DFT results

PBEsol predicts that Si: silicon with 1 As and 2 Ga added, and 1 Si removed, structure e46c00 has a ΔE vs. initial structure of -0.51 eV.